pyrochlore Ir2La2O7, species: O2 by r2SCAN meta-GGA → mean ΔE for complete O2 loss 6.09 eV per molecule, total mass fraction releasable as O2 14.5 %